Relaxed structures from a DFT study of Sc on Al's site at the threading screw (c-type) dislocation in AlN (P63mc)

They can include metastable forms and reference structures, such as a clean host or a free molecule. Learned potentials proposed many of the starting structures, and made any amorphous part.

The defect in the dipole's cell (Al335N336Sc), relaxed in r2SCAN:
672
Lattice="17.0646 -18.8737 2.4891 20.2065 18.8737 -2.4891 0 0 9.9566" pbc="T T T"
N 26.642 11.683 -1.417
N 17.379 11.67 -1.331
N 15.846 14.322 -1.319
N 20.459 11.691 -1.206
N 23.552 11.693 -1.236
N 18.91 14.403 -1.103
N 22.006 14.402 -1.051
Al 14.232 9.886 -1.023
Al 26.669 9.881 -0.873
Al 15.803 7.221 -0.823
Al 17.354 9.881 -0.765
Al 15.799 12.535 -0.825
N 20.448 17.106 -0.799
Al 25.116 7.191 -0.744
Al 20.454 9.887 -0.653
Al 23.56 9.888 -0.69
Al 25.117 12.578 -0.675
Al 17.35 4.505 -0.554
Al 18.903 7.189 -0.646
Al 22.01 7.19 -0.619
Al 18.899 12.583 -0.625
Al 22.007 12.583 -0.574
Al 20.457 4.497 -0.463
Al 23.574 4.494 -0.517
Al 17.338 15.27 -0.519
Al 20.451 15.275 -0.392
Al 18.907 1.811 -0.228
Al 22.022 1.809 -0.218
N 4.916 4.497 -0.11
N 31.183 1.857 -0.011
Al 23.532 -0.879 0.119
Al 1.797 0.881 0.087
Al 4.896 0.88 0.089
Al 35.951 0.878 0.132
N 7.981 4.612 0.095
Al 14.119 -0.916 0.2
Al 7.941 0.923 0.249
N 9.335 2.073 0.173
N 32.828 4.515 0.21
Al 26.573 -0.925 0.305
Al 32.755 0.919 0.256
N 9.601 7.206 0.401
Al 15.767 -3.57 0.494
Al 25.084 -3.593 0.532
Al 6.457 3.589 0.48
N 11.161 9.892 0.543
N 11.066 -4.498 0.601
N 11.16 4.504 0.588
N 29.789 -4.503 0.671
Al 29.695 -1.5 0.737
Al 11.065 1.499 0.673
N 29.708 4.502 0.683
Al 12.665 -3.524 0.825
Al 7.983 6.347 0.807
N 12.712 7.204 0.76
Al 26.604 -6.345 0.895
Al 31.308 3.526 0.898
Al 9.449 3.77 0.882
N 28.187 7.193 0.882
N 14.261 9.899 0.879
Al 28.076 -3.77 0.954
N 12.874 1.964 1.039
N 26.631 9.879 1.027
N 7.977 -4.485 1.055
N 31.505 -1.962 1.103
N 26.621 4.487 1.127
N 14.283 4.555 1.097
N 15.819 7.211 1.077
N 17.363 9.9 1.133
N 15.807 12.601 1.07
Al 11.13 -6.282 1.179
N 9.561 -1.737 1.221
Al 11.12 6.303 1.167
N 25.083 7.189 1.152
N 20.451 9.895 1.247
N 23.541 9.896 1.21
N 25.089 12.596 1.227
Al 9.57 -8.988 1.319
Al 29.742 -6.299 1.271
N 4.9 -4.476 1.345
N 28.198 1.737 1.288
N 17.348 4.475 1.345
Al 29.778 6.282 1.282
N 18.903 7.183 1.254
N 21.995 7.185 1.282
Al 12.676 8.997 1.318
N 18.905 12.607 1.274
N 21.997 12.602 1.325
N 20.445 4.474 1.438
N 23.544 4.478 1.386
N 17.348 15.312 1.372
Al 9.563 -3.618 1.511
N 6.427 -1.777 1.527
Al 28.219 8.983 1.467
Al 14.222 11.689 1.474
N 20.447 15.303 1.506
Al 8.015 -6.299 1.551
Al 31.332 -3.679 1.632
N 34.402 -1.748 1.629
N 15.771 1.751 1.581
N 25.069 1.778 1.574
Al 28.207 3.618 1.584
Al 12.705 3.683 1.559
Al 14.238 6.344 1.576
Al 26.661 6.299 1.64
Al 15.789 9.006 1.621
N 3.347 -1.771 1.667
N 18.883 1.771 1.672
N 21.989 1.773 1.683
Al 25.104 8.984 1.719
Al 17.339 11.689 1.747
Al 26.65 11.652 1.666
Al 15.763 14.389 1.734
Al 17.336 6.297 1.814
Al 18.894 8.989 1.8
Al 22.001 8.989 1.835
Al 23.553 11.683 1.842
Al 6.466 -3.611 1.915
Al 15.774 3.609 1.916
Al 20.446 6.293 1.914
Al 23.554 6.295 1.864
Al 20.445 11.686 1.87
N 17.304 -0.924 1.993
N 20.43 -0.918 1.986
N 23.537 -0.924 2.024
N 1.792 0.921 1.987
N 4.899 0.926 1.995
N 35.94 0.929 2.027
Al 25.109 3.611 1.968
Al 18.881 14.384 1.973
Al 21.998 14.378 2.026
Al 3.356 -3.602 2.074
N 14.093 -0.969 2.119
N 7.948 0.935 2.113
Al 18.886 3.603 2.077
Al 21.998 3.603 2.093
Al 7.881 -0.89 2.223
N 26.579 -0.936 2.169
Al 32.768 -0.948 2.246
Al 10.668 -0.717 2.203
Al 14.136 0.951 2.188
N 32.731 0.972 2.176
N 18.864 -14.383 2.331
N 18.874 -3.603 2.263
N 21.996 -3.601 2.28
Al 4.89 -0.914 2.335
Al 29.308 0.717 2.268
Al 17.319 0.915 2.338
Al 26.522 0.891 2.277
Al 20.433 17.068 2.272
N 15.737 -14.383 2.42
N 20.448 -6.276 2.433
N 15.747 -3.606 2.388
N 25.104 -3.617 2.437
Al 1.795 -0.912 2.374
Al 35.951 -0.911 2.372
Al 20.434 0.915 2.373
Al 23.53 0.916 2.365
N 10.976 0.999 2.434
N 6.48 3.609 2.385
N 17.308 -11.709 2.507
N 20.429 -11.7 2.478
N 22.001 -8.969 2.545
N 17.302 -6.28 2.484
N 23.552 -6.297 2.541
N 29.606 -1 2.498
N 23.524 -11.648 2.606
N 15.746 -8.99 2.621
N 18.874 -8.986 2.577
N 14.197 -11.673 2.693
N 25.109 -8.994 2.734
N 14.204 -6.333 2.693
N 12.635 -3.676 2.73
Al 15.74 -1.757 2.729
Al 18.872 -1.772 2.668
Al 21.984 -1.773 2.688
Al 3.349 1.776 2.673
N 9.557 3.694 2.741
N 8.035 6.321 2.706
N 26.651 -6.323 2.794
N 28.18 -3.695 2.813
Al 25.066 -1.781 2.819
Al 6.436 1.776 2.774
Al 34.377 1.759 2.778
N 31.277 3.679 2.803
Al 17.311 -15.3 2.872
Al 20.42 -15.301 2.853
N 12.633 -8.987 2.883
Al 20.438 -4.46 2.917
N 9.62 8.985 2.885
Al 14.202 -15.301 3.039
Al 18.874 -12.604 3.033
N 11.072 -11.675 2.994
Al 18.883 -7.134 3.047
Al 17.323 -4.461 2.969
Al 23.536 -4.478 3.005
Al 9.493 1.849 3.045
Al 4.915 4.464 2.969
Al 15.763 -12.608 3.135
Al 21.977 -12.599 3.081
Al 17.293 -9.921 3.12
Al 20.465 -9.909 3.083
Al 21.982 -7.172 3.101
N 11.08 -6.298 3.08
Al 28.124 -1.85 3.108
N 11.164 6.278 3.067
Al 23.526 -9.871 3.226
N 9.529 -8.986 3.217
Al 15.787 -7.199 3.194
N 29.781 -6.278 3.171
Al 14.241 -4.531 3.176
Al 7.98 4.518 3.227
Al 32.883 4.531 3.249
N 29.73 6.301 3.184
N 12.717 8.974 3.218
Al 14.218 -9.887 3.326
Al 25.075 -7.197 3.282
Al 26.604 -4.519 3.297
Al 12.725 -1.953 3.317
Al 12.665 -12.583 3.377
N 9.42 -3.723 3.38
Al 31.365 1.955 3.383
N 28.186 8.992 3.367
N 14.266 11.677 3.372
Al 26.64 -9.877 3.475
Al 12.675 -7.198 3.476
N 7.953 -6.328 3.452
N 31.298 -3.523 3.53
N 12.674 3.526 3.456
N 28.068 3.725 3.453
N 14.254 6.274 3.47
N 26.606 6.333 3.541
Al 9.572 7.193 3.472
N 15.812 8.979 3.519
Al 11.116 -9.894 3.622
Al 28.189 -7.186 3.586
N 25.079 8.997 3.619
Al 11.133 9.891 3.625
N 17.368 11.682 3.642
N 26.633 11.672 3.566
N 15.833 14.387 3.617
Al 11.098 -4.51 3.666
Al 11.077 4.497 3.685
Al 29.743 4.511 3.75
N 17.351 6.271 3.713
N 18.907 8.977 3.699
N 21.997 8.985 3.736
N 23.547 11.7 3.743
Al 9.564 -7.206 3.837
Al 29.702 -4.493 3.768
N 6.425 -3.577 3.825
N 10.959 -1.373 3.8
N 15.79 3.566 3.807
N 20.446 6.275 3.814
N 23.535 6.28 3.766
Al 12.667 7.192 3.849
N 20.456 11.692 3.771
N 29.603 1.37 3.865
N 25.073 3.58 3.878
N 18.909 14.398 3.876
N 22.008 14.404 3.927
N 3.336 -3.573 3.974
N 18.889 3.576 3.975
N 21.985 3.576 3.993
Al 28.213 7.205 3.952
Al 14.231 9.886 3.958
N 7.899 -0.871 4.07
N 14.129 0.871 4.103
N 26.545 0.871 4.125
Al 26.658 9.879 4.11
Al 15.791 12.575 4.13
Al 7.964 -4.594 4.172
Al 9.284 -2.055 4.206
N 4.876 -0.879 4.234
N 32.757 -0.865 4.161
N 17.313 0.884 4.231
Al 14.201 4.49 4.151
Al 26.61 4.594 4.244
Al 15.779 7.192 4.154
Al 25.09 7.22 4.237
Al 17.342 9.883 4.208
N 20.465 17.105 4.174
Al 31.092 -1.764 4.327
N 1.786 -0.881 4.273
N 35.941 -0.876 4.265
N 20.431 0.887 4.271
N 23.522 0.883 4.265
Al 12.465 1.77 4.261
Al 27.927 2.055 4.27
Al 18.888 7.188 4.33
Al 20.447 9.887 4.324
Al 23.551 9.898 4.289
Al 25.115 12.583 4.303
Al 4.897 -4.503 4.424
Al 17.318 4.495 4.42
Al 21.995 7.195 4.36
Al 18.897 12.58 4.353
Al 22.004 12.586 4.404
Al 20.436 4.499 4.514
Al 23.541 4.504 4.465
Al 17.345 15.265 4.458
N 15.803 -1.806 4.624
N 18.9 -1.795 4.566
N 22.022 -1.794 4.588
Al 34.342 -1.801 4.649
N 3.376 1.805 4.574
Al 15.712 1.807 4.601
Al 20.456 15.274 4.583
Al 6.428 -1.81 4.664
N 25.156 -1.806 4.721
N 6.516 1.803 4.676
Al 18.867 1.811 4.742
Al 25.07 1.812 4.71
N 34.441 1.821 4.674
N 17.307 -15.267 4.773
N 20.425 -15.269 4.755
N 20.465 -4.455 4.816
Al 3.34 -1.809 4.751
Al 21.982 1.812 4.767
N 14.18 -15.268 4.934
N 18.876 -12.582 4.936
N 18.888 -7.019 4.919
N 17.319 -4.463 4.867
N 23.576 -4.494 4.909
N 9.698 1.853 4.902
N 4.939 4.489 4.872
N 15.735 -12.608 5.034
N 22.009 -12.603 4.981
N 17.188 -9.977 4.999
N 20.577 -9.963 4.962
N 22 -7.183 5.006
N 28.338 -1.856 4.967
N 23.584 -9.879 5.125
N 15.792 -7.225 5.098
N 14.265 -4.607 5.073
Al 17.351 -0.874 5.065
Al 20.453 -0.875 5.063
Al 23.572 -0.872 5.109
Al 1.816 0.882 5.065
Al 4.932 0.878 5.078
Al 35.989 0.882 5.099
N 8.059 4.511 5.117
N 32.906 4.616 5.146
Al 17.304 -17.097 5.176
N 14.171 -9.879 5.225
N 25.119 -7.199 5.18
N 26.693 -4.515 5.188
N 12.912 -2.067 5.15
Al 14.303 -0.913 5.225
Al 26.765 -0.92 5.235
Al 8.128 0.919 5.179
N 31.551 2.076 5.217
N 12.639 -12.541 5.268
Al 18.895 -3.562 5.338
Al 32.945 0.925 5.285
Al 18.871 -14.404 5.407
N 12.645 -7.201 5.379
Al 22.013 -3.557 5.362
N 9.614 7.193 5.37
Al 15.757 -14.417 5.502
N 11.076 -9.886 5.523
Sc 18.883 -8.974 5.528
N 28.241 -7.2 5.484
Al 20.455 -6.224 5.517
Al 15.782 -3.571 5.458
Al 25.112 -3.575 5.528
Al 6.48 3.574 5.475
N 11.163 9.882 5.524
Al 17.3 -11.735 5.591
Al 20.456 -11.724 5.561
Al 22.024 -8.984 5.636
Al 23.548 -6.273 5.621
Al 17.329 -6.233 5.565
N 11.086 -4.498 5.565
N 11.181 4.499 5.579
N 29.729 4.506 5.65
Al 23.525 -11.677 5.69
Al 15.751 -9.012 5.715
N 9.535 -7.197 5.738
N 29.811 -4.502 5.662
Al 11.181 -1.495 5.651
Al 29.823 1.5 5.717
N 12.709 7.189 5.746
Al 14.222 -11.68 5.762
Al 25.104 -8.985 5.817
Al 14.265 -6.343 5.783
Al 9.582 3.525 5.803
Al 8.022 6.291 5.777
Al 26.648 -6.29 5.867
Al 12.796 -3.766 5.859
Al 28.212 -3.525 5.877
Al 31.441 3.771 5.933
N 28.185 7.21 5.853
N 14.265 9.88 5.856
Al 12.658 -8.991 5.965
N 9.372 -1.958 6.018
N 14.271 4.486 6.034
N 15.813 7.187 6.05
N 26.641 9.902 6.009
N 15.847 12.541 6.03
Al 11.117 -11.679 6.08
Al 11.126 -6.297 6.144
N 7.964 -4.549 6.076
N 28.013 1.963 6.082
N 26.61 4.556 6.148
N 25.079 7.213 6.137
N 17.371 9.874 6.107
N 12.687 1.739 6.2
Al 11.118 6.282 6.157
Al 29.775 6.303 6.25
N 18.906 7.177 6.231
N 20.456 9.891 6.226
N 23.543 9.905 6.19
N 25.102 12.608 6.202
Al 9.566 -8.989 6.295
Al 29.741 -6.282 6.261
N 4.899 -4.469 6.324
N 31.321 -1.736 6.267
N 17.349 4.476 6.323
N 21.997 7.185 6.261
Al 12.678 8.985 6.296
N 18.917 12.595 6.255
N 22.006 12.604 6.304
N 20.45 4.472 6.416
N 23.546 4.474 6.365
Al 28.225 8.998 6.446
Al 14.24 11.668 6.441
N 17.381 15.296 6.367
Al 9.541 -3.677 6.537
N 15.82 1.778 6.505
Al 12.684 3.619 6.49
Al 14.233 6.299 6.529
N 20.469 15.302 6.482
Al 8.008 -6.338 6.554
Al 31.312 -3.617 6.563
N 34.451 -1.775 6.553
N 6.476 -1.746 6.56
N 25.118 1.75 6.607
N 18.901 1.772 6.645
Al 28.186 3.68 6.61
Al 26.657 6.343 6.642
Al 15.79 8.987 6.594
Al 26.675 11.687 6.644
N 3.364 -1.767 6.652
N 22.008 1.769 6.668
Al 25.108 9.005 6.702
Al 17.362 11.653 6.724
Al 15.845 14.281 6.733
Al 17.339 6.295 6.792
Al 23.558 6.296 6.842
Al 18.902 8.978 6.778
Al 22.006 8.989 6.814
Al 20.458 11.682 6.85
Al 23.565 11.691 6.82
Al 6.472 -3.604 6.895
Al 15.781 3.612 6.893
Al 25.117 3.607 6.948
Al 20.45 6.29 6.893
N 17.349 -0.925 6.972
N 20.458 -0.92 6.964
N 23.581 -0.928 7.005
N 1.819 0.923 6.966
N 4.942 0.93 6.973
N 35.985 0.93 7.005
Al 18.913 14.371 6.954
Al 22.017 14.379 7.005
N 17.325 -17.065 7.075
Al 3.36 -3.598 7.056
N 14.301 -0.935 7.092
N 32.94 0.937 7.149
N 8.152 0.975 7.099
Al 18.893 3.603 7.052
Al 22.005 3.6 7.075
N 18.891 -3.605 7.241
N 26.787 -0.975 7.154
Al 8.109 -0.946 7.168
Al 30.212 -0.715 7.247
Al 11.579 0.719 7.182
Al 14.367 0.891 7.203
Al 26.75 0.947 7.224
N 18.879 -14.381 7.308
N 22.01 -3.606 7.262
Al 4.928 -0.91 7.318
Al 32.997 -0.889 7.257
Al 35.99 -0.911 7.345
Al 17.358 0.915 7.313
Al 23.569 0.912 7.35
Al 20.473 17.066 7.257
N 15.763 -14.373 7.402
N 20.44 -6.291 7.423
N 15.773 -3.612 7.364
N 25.127 -3.616 7.423
N 11.273 -0.997 7.412
Al 1.814 -0.91 7.352
Al 20.454 0.913 7.351
N 6.496 3.614 7.37
N 17.32 -11.688 7.495
N 20.441 -11.688 7.467
N 21.996 -8.99 7.538
N 17.33 -6.293 7.472
N 23.559 -6.298 7.52
N 29.912 1.001 7.478
N 23.551 -11.681 7.587
N 15.771 -8.992 7.616
N 18.88 -8.991 7.605
Al 18.901 -1.775 7.649
Al 3.375 1.779 7.648
N 14.219 -11.644 7.662
N 25.114 -9.002 7.713
N 14.222 -6.321 7.682
N 12.693 -3.693 7.718
Al 22.011 -1.776 7.665
Al 6.505 1.764 7.71
N 9.611 3.679 7.709
N 8.04 6.334 7.67
Al 20.434 -15.301 7.832
N 26.666 -6.338 7.757
N 28.239 -3.681 7.782
Al 15.814 -1.777 7.752
Al 25.139 -1.765 7.756
Al 34.453 1.783 7.799
N 31.338 3.698 7.792
Al 17.329 -15.298 7.853
N 12.638 -8.977 7.864
Al 17.342 -4.472 7.944
Al 20.445 -4.469 7.896
Al 4.919 4.472 7.947
Al 14.226 -15.282 8.002
Al 18.883 -12.6 8.008
N 11.085 -11.661 7.983
N 11.086 -6.273 8.045
Al 23.549 -4.476 7.988
Al 12.755 -1.848 8.022
Al 15.776 -12.593 8.108
Al 21.987 -12.603 8.061
Al 20.443 -9.897 8.116
Al 18.889 -7.171 8.08
Al 21.988 -7.179 8.075
Al 31.395 1.852 8.088
N 11.165 6.299 8.058
N 29.737 6.282 8.149
Al 17.328 -9.902 8.153
Al 23.536 -9.892 8.199
N 9.533 -8.966 8.196
Al 15.799 -7.195 8.177
N 29.786 -6.303 8.162
Al 14.27 -4.518 8.204
Al 26.633 -4.535 8.227
Al 8.005 4.534 8.156
N 12.716 8.984 8.195
Al 14.231 -9.871 8.304
Al 25.083 -7.202 8.252
Al 9.522 1.957 8.296
Al 32.914 4.522 8.276
N 28.193 8.981 8.346
N 14.27 11.672 8.342
Al 12.706 -12.527 8.364
N 7.995 -6.269 8.448
N 31.45 -3.726 8.432
N 9.574 -3.522 8.435
Al 28.154 -1.957 8.361
N 12.826 3.725 8.359
N 14.293 6.329 8.43
Al 26.642 -9.891 8.451
Al 12.68 -7.186 8.45
N 28.221 3.526 8.508
N 26.648 6.277 8.537
Al 9.569 7.196 8.455
N 15.823 8.994 8.495
Al 11.119 -9.877 8.604
Al 28.191 -7.197 8.569
Al 11.148 4.511 8.645
N 25.094 8.982 8.599
Al 11.126 9.884 8.602
Al 11.172 -4.493 8.664
Al 29.775 -4.512 8.728
Al 29.817 4.497 8.746
N 17.365 6.279 8.694
N 23.55 6.271 8.741
N 18.916 8.974 8.679
N 22.004 8.981 8.714
Al 9.582 -7.185 8.828
N 6.457 -3.561 8.785
N 29.916 -1.371 8.843
N 11.286 1.375 8.779
N 15.822 3.579 8.803
N 25.107 3.565 8.839
N 20.459 6.273 8.793
Al 12.682 7.205 8.816
Al 28.232 7.19 8.941
N 3.358 -3.572 8.954
N 14.347 0.872 9.05
N 18.912 3.575 8.952
N 22.008 3.574 8.973
Al 8.046 -4.485 9.13
N 8.117 -0.865 9.083
N 32.974 -0.87 9.104
N 26.762 0.866 9.138
Al 31.592 -2.055 9.248
Al 9.782 -1.765 9.24
N 4.934 -0.877 9.21
N 35.998 -0.878 9.244
N 17.372 0.882 9.212
N 20.462 0.884 9.25
N 23.579 0.879 9.242
Al 12.962 2.058 9.184
Al 26.692 4.488 9.201
Al 14.283 4.595 9.15
N 1.818 -0.881 9.251
Al 28.426 1.766 9.304
Al 4.93 -4.491 9.4
N 3.349 1.806 9.547
Al 6.535 -1.802 9.58
N 18.872 -1.802 9.55
N 21.989 -1.804 9.563
N 6.44 1.819 9.605
Al 15.819 1.812 9.642
Al 25.177 1.804 9.627
N 20.437 -15.265 9.732
Al 3.381 -1.807 9.722
N 15.731 -1.8 9.653
N 25.077 -1.823 9.651
Al 34.45 -1.809 9.689
N 34.364 1.805 9.7
N 17.322 -15.263 9.753
N 17.308 -4.486 9.846
N 20.434 -4.487 9.795
N 14.208 -15.255 9.906
N 18.878 -12.58 9.908
N 23.548 -4.505 9.887
N 12.55 -1.853 9.88
N 15.758 -12.574 10.008
N 21.994 -12.583 9.959
N 20.441 -9.888 10.019
N 18.876 -7.177 9.983
N 21.991 -7.186 9.974
Al 20.433 -0.879 10.042
N 17.315 -9.889 10.055
N 23.545 -9.885 10.095
N 15.761 -7.192 10.072
N 26.612 -4.616 10.123
N 14.188 -4.511 10.094
Al 17.316 -0.875 10.055
Al 17.331 -17.094 10.158
N 14.199 -9.873 10.201
N 25.09 -7.229 10.151
N 27.967 -2.075 10.194
N 12.661 -12.547 10.263
N 12.634 -7.192 10.349
Al 18.878 -3.57 10.32
Al 21.987 -3.571 10.338
Al 18.88 -14.398 10.386
N 26.671 -9.89 10.352
Al 15.776 -14.393 10.474
Al 20.431 -11.702 10.541
N 11.085 -9.885 10.501
N 28.225 -7.207 10.471
Al 17.32 -6.264 10.549
Al 20.44 -6.263 10.498
Al 17.328 -11.704 10.57
Al 18.88 -8.981 10.592
Al 21.988 -8.973 10.609
Al 23.532 -6.283 10.595
Al 23.52 -11.677 10.662
Al 15.772 -8.979 10.689
N 9.539 -7.191 10.724
Al 14.237 -11.671 10.751
Al 25.077 -9.002 10.791
Al 14.226 -6.29 10.757
Al 12.67 -8.983 10.94
Al 11.123 -11.682 11.053
N 17.297 -17.068 12.058
